When A-site-ordered perovskite HoCu3Fe4O12 (space group Im-3, cubic) is calculated with r2SCAN+U, the stiffness matrix element C$_{11}$ is 345 GPa, the stiffness matrix element C$_{12}$ is 146 GPa and the stiffness matrix element C$_{44}$ is 104 GPa.